MnFe2Ni in P4mm by MEAM (force field) -> lowest Γ-point phonon frequency excluding acoustic modes (imaginary reported as negative) 116.3 cm-1
HfWTi2O8 in P-4m2, +3% biaxial strain in the (110) plane by PBE -> average volume per atom 12.9 Å³/atom